First-principles data

Crystal & Space group & Case & Theory & ΔEf [eV] \\
\hline
AlIn4P4Sb & Imm2, No. 44 & neutral interstitial Al, relative to the pure elements, supercell of 30 atoms & DFT (PBEsol) & 2.27 \\